First-principles data

crystal	case	theory	remark	log10(rate/s⁻¹) at T = 100 °C, hydroxyl formation from H bound to metal, lowest-barrier hop, defect charge -1	log10(rate/s⁻¹) at T = 250 °C, hydroxyl formation from H bound to metal, lowest-barrier hop, defect charge -1	log10(rate/s⁻¹) at T = 400 °C, hydroxyl formation from H bound to metal, lowest-barrier hop, defect charge -1
H_i in amorphous InGaZnO₄ generated with a cooling rate of 270 K/ps	site mean	HISS + transition-state theory with r2SCAN prefactors	a learned potential made the glass; not checked against measurements; only 14 of 32 sites gave a value; in r2SCAN it would probably ionise first at some sites; a larger cell would probably lower r2SCAN's barrier at some sites	-3.1	1.6	4.2